[SCAN0] trigonal Al6P3As2Sb (P3m1): theoretical smallest direct gap = 2.090 eV
[r2SCAN meta-GGA] monoclinic CsHF (C2/m), +1.5% [100] uniaxial strain: theoretical smallest direct gap = 6.197 eV
[HSE12] NiAs-type MgSe (P63/mmc), -1.5% biaxial strain in the (0001) plane: theoretical smallest direct gap = 3.903 eV, total energy per atom referenced to zero strain = 4.787 meV/atom, ⟨σ_∥⟩ (tension positive) = -2.536 GPa; vs lab value: unstrained MgSe (zinc blende, F-43m): band gap = 4.05 eV (300 K)
[DFT (PBEsol)] In2Al5P7 (I-4m2): theoretical smallest direct gap = 1.310 eV
[GW (G0W0@r2SCAN)] monoclinic Ag4KCsRb2S4 (C2/m), +2% biaxial strain parallel to (100): theoretical smallest direct gap = 1.304 eV
[PBEsol+D3(BJ)] orthorhombic AlKSeTe (I212121) (remark: doubtful: it relaxed to a cell whose proportions differ from the given one's by over 8%): theoretical smallest direct gap = 2.313 eV
[HSE06 hybrid DFT] tetragonal Al2GaAs2Sb (I-4m2), ε = +2.25% along [100], all other strain components zero: theoretical smallest direct gap = 1.485 eV
[r2SCAN+rVV10] monoclinic HfLu2O5 (C2/c): theoretical smallest direct gap = 5.051 eV
[HISS+SOC] Li2YBiTe4 (P2/m): theoretical smallest direct gap = 1.498 eV
[TASK] orthorhombic Pb2ZnS3 (Immm): theoretical smallest direct gap = 2.233 eV
[r2SCAN0+SOC] orthorhombic Pb3GeS4 (Amm2), cell parameters taken from Pb3SnS4: theoretical smallest direct gap = 2.066 eV
[DSH+SOC] Li4Cl3Br (Pm-3m), +2.4% biaxial strain in the (001) plane: theoretical smallest direct gap = 8.743 eV
[TASK] orthorhombic ZnCd2MgO4 (Pmm2): theoretical smallest direct gap = 1.709 eV
[DFT (PBEsol)] tetragonal InZn2CuS4 (I-42m), cell parameters taken from CuZn2GaS4: theoretical smallest direct gap = 1.031 eV
[MGGAC] Sc3InN4 (Pm-3m): theoretical smallest direct gap = 1.380 eV
[BEEF-vdW] orthorhombic PdKCsCl4 (Pmmm), -3% biaxial strain parallel to (001): theoretical smallest direct gap = 1.423 eV
[MVS] paraelectric barium aluminate: theoretical smallest direct gap = 5.063 eV; vs lab value: BaAl2O4 (P63): band gap = 5.8 eV (approximate)
[evGW@r2SCAN] orthorhombic Zn2CdMgSe4 (Amm2): theoretical smallest direct gap = 2.756 eV
[mBEEF] YAlF6 (Fm-3m), -1.5% biaxial strain in the (001) plane: theoretical smallest direct gap = 7.992 eV
[DD-r2SCANH] LaZrTaO6 (P-31c), on the lattice of LaTiTaO6: theoretical smallest direct gap = 6.980 eV
[HSE06 hybrid DFT] cubic Na3TeO4Cl (P-43m): theoretical smallest direct gap = 4.716 eV
[DD-RSH-CAM] tetragonal Ga2LiRbS4 (I-4), +3% biaxial strain parallel to (100): theoretical smallest direct gap = 4.175 eV
[DD-PBE0] As4SiS8 (F-43m), at 1 GPa: theoretical smallest direct gap = 2.210 eV
[MGGAC] rhombohedral WNiF6 (R-3): theoretical smallest direct gap = 1.131 eV
[HSE06 hybrid DFT] rhombohedral CdMgO2 (R3m), +2.4% biaxial strain parallel to (0001): theoretical smallest direct gap = 2.176 eV
[HISS+SOC] tetragonal Hg4ZnSe5 (I-4): theoretical smallest direct gap = 0.504 eV, harmonic mean of the directional hole effective masses = 0.097 m_e
[DD-r2SCANH+SOC] tetragonal Al2GaIn2As5 (I-4m2), cell parameters taken from In2GaAl2P5: theoretical smallest direct gap = 1.898 eV
[HSE06 hybrid DFT] Cd3S2Se (Immm): theoretical smallest direct gap = 0.720 eV
[DD-RSH-CAM+SOC] rhombohedral BiAgLi2F6 (R3): theoretical smallest direct gap = 7.642 eV
[HSE06 hybrid DFT] hexagonal CdNaP (P63/mmc): theoretical smallest direct gap = 1.038 eV
[HSE06 hybrid DFT] trigonal Al2PSb (P3m1), -3% [11-20] uniaxial strain: theoretical smallest direct gap = 0.780 eV
[HSE06 hybrid DFT] trigonal PtHf2SSe5 (P3m1), at 4 GPa (remark: doubtful): theoretical smallest direct gap = 1.488 eV